{"compound": "hexagonal La3Ni2PtSn3", "space_group": "P-62m, #189", "method": "r2SCAN", "interband ε2 (3 eV)": 16, "interband ε2 (5 eV)": 8.6}
{"compound": "tetragonal SrAg2Sb2", "space_group": "P4/nmm, #129", "method": "r2SCAN+rVV10", "interband ε2 (3 eV)": 16, "interband ε2 (5 eV)": 5.9}
{"compound": "tetragonal Mg3Ag7Zn2", "space_group": "I4/mmm, #139", "method": "r2SCAN", "interband ε2 (0.5 eV)": 70, "interband ε2 (0.75 eV)": 19, "interband ε2 (1 eV)": 8.1, "interband ε2 (1.25 eV)": 4.1, "interband ε2 (1.5 eV)": 2.4, "interband ε2 (2 eV)": 6.2}
{"compound": "Mn3AlC2", "space_group": "P63/mmc", "method": "r2SCAN", "interband ε2 (0.5 eV)": 48, "interband ε2 (0.75 eV)": 25, "interband ε2 (1 eV)": 19, "interband ε2 (1.25 eV)": 17, "interband ε2 (1.5 eV)": 21, "interband ε2 (2 eV)": 22}
{"compound": "tetragonal La2RhAu3Ga4", "space_group": "P-4m2, #115", "method": "r2SCAN", "interband ε2 (3 eV)": 9.2, "interband ε2 (5 eV)": 7.0}
{"compound": "tetragonal Ca2IrAuC", "space_group": "P4/mmm, #123", "method": "r2SCAN", "interband ε2 (3 eV)": 7.8, "interband ε2 (5 eV)": 3.8}
{"compound": "Eu2Os3B5", "space_group": "C2", "method": "r2SCAN", "interband ε2 (3 eV)": 13, "interband ε2 (5 eV)": 10}
{"compound": "La6Au5Sn", "space_group": "Cmmm", "method": "r2SCAN", "interband ε2 (0.5 eV)": 92, "interband ε2 (0.75 eV)": 49, "interband ε2 (1 eV)": 35, "interband ε2 (1.25 eV)": 25, "interband ε2 (1.5 eV)": 22, "interband ε2 (2 eV)": 14}